First-principles data

CaAu5 (F-43m), (100) surface, ending in half a plane of Au over 2 Au | r2SCAN | surface energy: 0.9 J/m2